Computed values

formula & case & method & remark & result \\
\hline
theta-Al₂O₃ & Hᵢ-Hf_Al complex, charge -1, spin 1/2, on the Al site with 6 O at a mean 1.93 Å, about Cs symmetry, nucleus: Al with 4 O at 1.77 to 1.86 Å, 2.88 Å from the atom with the most spin & HSE06 & the isotropic part lacks core polarization & smallest-magnitude principal component of A(²⁷Al) 177 MHz; intermediate-magnitude principal value of the ²⁷Al hyperfine tensor 181 MHz; principal ²⁷Al hyperfine coupling of largest magnitude 229 MHz \\
bare Si0.5Ge0.5(100), with buckled dimers (p(2×2)) & one impact of a neutral 50 eV Ar atom, incident along the normal, on a line that passes 0.68 Å from Ge 4.4 Å below the top and 1.25 Å from Si 5.8 Å below the top, slab at 0 K, depths below the host's highest atom, negative above it & r2SCAN molecular dynamics & one trajectory, not a mean & potential energy gained by the system at time 0.8 fs -0.04 eV; potential energy gained by the system at time 5 fs 0.01 eV; potential energy gained by the system at time 9.2 fs 0.29 eV; potential energy gained by the system at time 13.4 fs 1.14 eV; potential energy gained by the system at time 17.7 fs 2.83 eV; potential energy gained by the system at time 22 fs 4.68 eV \\
t-HfO₂ (space group P42/nmc) with 3.12% Mg on cation sites, 1.56% compensating V_O and 1.56% uncompensated V_O, each per O site & stress-free, one quasi-random Hf31MgO62 cell & PBEsol & not checked against measurements; the tetragonal cell is distorted, and is tetragonal only on average & min(a_pc, b_pc, c_pc) 5.047 Å; pseudocubic lattice parameter b_pc, with a_pc ≤ b_pc ≤ c_pc 5.048 Å; longest pseudocubic axis 5.152 Å \\
reaction 1/2 [Al(N(CH3)2)3]2(g) + 1/2 [Cu(Me-amd)]2(g) → Cu(s) + Al(N(CH3)2)2(Me-amd)(g) + CH3NCH2(g) + 1/2 H2(g) & Me-amd: N,N'-dimethylacetamidinate & RPBE//rev-vdW-DF2 & this method missed its lab check, putting depositions too far uphill & ZPE-uncorrected reaction energy (electronic energies only) 0.00 eV; Δ_rG at 200 °C, p_i = 1 bar for every gas -1.55 eV; Δ_rG at 300 °C, p_i = 1 bar for every gas -1.83 eV; Δ_rG at 400 °C, p_i = 1 bar for every gas -2.11 eV \\
ZnTe & Sn_Zn, in its lowest form at each charge & HSE06 & not checked against measurements & Ω_rel for q = +1 with E_F at the valence-band maximum 25.5 Å^3; charge-state +1 relaxation volume, Fermi level pinned to the conduction band edge 43.0 Å^3; strain derivative of the defect formation energy, dE_f/dε, for biaxial tension in the (001) plane, q = +1, E_F at the VBM -70 meV/%; formation energy strain slope, uniaxial tension ∥ [110], q = +1, E_F − E_VBM = 0 -34 meV/% \\
pristine iridium (111) substrate & C atom (bonded to H and 2 C, and to Ir of the surface; C-C 1.48 to 1.51 Å, C-surface Ir 2.10 Å; one of 2 alike) of intact adsorbed (1,3-cyclohexadiene)(methylcyclopentadienyl)iridium, coverage 0.98 per nm² & PBEsol ΔSCF on r2SCAN+rVV10 geometries & its lab check passed, but had no case like this; partly dissociated, with a bond stretched by over 18% & C 1s binding energy (referenced to the Fermi level, calibrated to one measured line) 283.76 eV \\
a-SiBCN containing 8 at.% H (Si₂₈B₂₄N₅₄C₈H₁₀ cell) & one NO molecule, at one cell's bottleneck, in a ring of 5 Si, 2 B and 7 N atoms, centred 1.27 Å from the nearest atom of the undisturbed glass, closest contact N to H 2.08 Å & r2SCAN+rVV10 & not checked against measurements; the glass is a bond-switching model; the search can miss sites where the gas takes an electron or reacts; for the intact gas, which may also react with the glass; a structure isn't fully relaxed; another electronic state may be lower & percolation barrier for diffusion through the glass, measured from the deepest site 1.16 eV \\
reactant complex of the gas-phase protolysis Ru(Me-amd)2(CO)2 + N2H4 → Ru(Me-amd)(NH2NH)(CO)2 + HMe-amd & singlet; HMe-amd: N,N'-dimethylacetamidine, Me-amd: N,N'-dimethylacetamidinate & r2SCAN-D4//ωB97X-D3(BJ) & not checked against measurements & enthalpy at 298 K with respect to the infinitely separated reactants -35.9 kJ/mol \\
non-crystalline In-Zn oxide of metal composition In:Zn = 2:1 & Zn atom (bonded to 4 O; 2.75 Å from the defect) at interstitial H (charge +1; as a hydroxyl; nearest metals In at 2.6 Å, In at 2.6 Å, In at 2.7 Å, Zn at 2.8 Å and Zn at 2.9 Å) & HSE06 on r2SCAN geometries & such values missed their lab check; a learned potential made the glass & electric quadrupole interaction constant C_Q(⁶⁷Zn) 20.3 MHz \\
NH₂O⁻-induced rupture of the Si–C bond of Si(OH)₂F-CH₂SiH₃ (a molecular model of SiC or SiCO) in aqueous media & 3 further explicit waters, etchant at 1 mol/L, associative path & LC-ωPBE-D3(BJ)/SMD//B3LYP-D4 & this method missed its lab check; the change with temperature is unreliable; B3LYP-D4 and ωB97M-V disagree, so the saddle may be misplaced & decadic logarithm of the Eyring–Polanyi rate per bond in s⁻¹ at 80 °C with etchant at 1 mol dm⁻³ -8.6 \\
non-crystalline Ga-Zn oxide of metal composition Ga:Zn = 1:2 & Zn atom (neighbours O at 1.92, 2.01 and 2.02 Å; H at 1.60 Å; nearest metal Zn at 2.80 Å; 1.6 Å from the defect) at interstitial H (charge -1; as H on metal; nearest metals Zn at 1.6 Å, Zn at 1.7 Å, Ga at 2.7 Å, Zn at 3.0 Å and Ga at 3.5 Å) & LAK ΔSCF on r2SCAN geometries & not checked against measurements; a learned potential made the glass; usually not the lowest form at this charge; includes a lasting rearrangement of the glass; without the cell's charged background, about 0.2 eV higher per unit of positive charge & Zn 2p binding energy relative to the average for zinc in the defect-free film 0.19 eV \\
non-crystalline In-Zn oxide of metal composition In:Zn = 1:2 & Zn atom (bonded to 5 O; to 4 O without the defect; 3.86 Å from the defect) at an O vacancy (charge 0; the missing O was bonded to 2 In and 2 Zn; nearest metals Zn at 1.5 Å, Zn at 1.6 Å, In at 2.3 Å, In at 2.6 Å and Zn at 2.9 Å) & HSE06 on r2SCAN geometries & such values missed their lab check; a learned potential made the glass & electric quadrupole interaction constant C_Q(⁶⁷Zn) -12.6 MHz \\
MFM capacitor at V = 0 (film: Pca21 Hf₀.₅Zr₀.₅O₂ (001), both electrodes: W (110)) & 8 cation planes thick, ordered alloy, bcc W strained to fit the film, single domain, polarization counted from cubic fluorite, with Ga in place of all the outermost cations and 1/2 O removed for each outermost cation at its top interface, polarized toward the top interface, planes counted from the interface that the polarization points away from & r2SCAN+rVV10 & not checked against measurements; an interface reacted & Fermi-level density of states of cation layer 1 0.11 per eV per cation; Fermi-level density of states of cation layer 2 0.0056 per eV per cation; Fermi-level density of states of cation layer 3 0.00032 per eV per cation; Fermi-level density of states of cation layer 4 2.7e-05 per eV per cation; Fermi-level density of states of cation layer 5 6.2e-05 per eV per cation; Fermi-level density of states of cation layer 6 0.00082 per eV per cation \\
clean (100) surface of germanium with p(2×2) ordering of buckled dimers & surface Ge atom (bonded to 4 Ge, and to Ti of the adsorbate; 1.7 Å below the adsorbate-free surface's top heavy atom) beside the adsorbed product of the step TiCl4 → TiCl3* + Cl*, coverage 0.78 per nm² & HSE06 ΔSCF on r2SCAN+rVV10 geometries & its lab check passed, but had no case like this; a 3p hole stands in for the 3d one; the product may have lower forms & binding energy E_b of the germanium 3d5/2 level with respect to the vacuum level of the surface without adsorbates (calibrated to one measured line) 33.85 eV; ΔBE(Ge 3d5/2) vs. the substrate peak 0.02 eV \\
adlayer of cod on Al/Cu-terminated θ-CuAl2(101) & 1.88 nm² cell, cod: 1,5-cyclooctadiene & optB88-vdW//rev-vdW-DF2 & not checked against measurements; lies above a mixture of thinner and denser layers in rev-vdW-DF2 & coverage-averaged adsorption energy at 1.1/nm², per adsorbate, negative when stable -0.70 eV; coverage-averaged adsorption energy at 2.7/nm², per adsorbate, negative when stable -0.73 eV \\
reaction of Pt(CH₃)₂(CO)₂ with Si₂H₆ to form Pt(SiH₃)(CH₃)(CO)₂ and SiH₃CH₃ in the gas phase & - & transition-state theory with Eckart tunneling on ωB97M-V//ωB97X-D3(BJ) & not checked against measurements; a far lower saddle may exist & log₁₀ reaction probability per collision (100 °C, high-pressure limit) -18.0; log₁₀ reaction probability per collision (200 °C, high-pressure limit) -15.5; log₁₀ reaction probability per collision (300 °C, high-pressure limit) -13.9; log₁₀ reaction probability per collision (400 °C, high-pressure limit) -12.7 \\